First-principles data

compound & space group & functional & remark & formation energy per atom [eV atom⁻¹] \\
\hline
LiAgTa2Te6 & C2/m & revPBE & doubtful: it includes the strain energy of another functional's geometry & -0.3 \\
NaLiTaNbO6 & R3 & DFT (PBE) & - & -2.6 \\
ordered TlBr0.75Cl0.25 & Pm-3m & MACE-MPA-0 (machine-learned potential) & - & -1.0 \\
ordered Cs0.25Rb0.75Au & P4/mmm & PET-MAD-S 1.6 (machine-learned potential) & - & -0.3 \\